First-principles data

Calculations on FeW (space group P4/mmm, no. 123) (3/3 superlattice) with DFT (PBEsol) yield a product of resistivity and electron mean free path, averaged over directions of 9.935 10⁻¹⁶ Ω m², a basal-plane ρλ of 9.525 10⁻¹⁶ Ω m² and a (ρλ)_c of 10.87 10⁻¹⁶ Ω m².
Calculations on CuIr (space group P4/mmm, no. 123) (1/1 superlattice) with DFT (PBE) yield a product of resistivity and electron mean free path, averaged over directions of 4.545 10⁻¹⁶ Ω m², a basal-plane ρλ of 4.097 10⁻¹⁶ Ω m², a (ρλ)_c of 5.818 10⁻¹⁶ Ω m², a ν_H of 0.357, a polycrystalline longitudinal sound velocity of 4.528 km/s and a transverse elastic wave velocity in the polycrystal of 2.136 km/s.